Computed values

Crystal; Space group; System; Method; Calculated band-gap energy [eV]
BaMoS₄; I4₁/a; uniaxially strained by -1% along [001]; HSE06@PBE; 2.04